Computed values

We ran phonons alone in r2SCAN, at 300 K on Sn2 Ti1 (No. 70) and found that its r2SCAN electron mean free path at 300 K is 3.0 nm.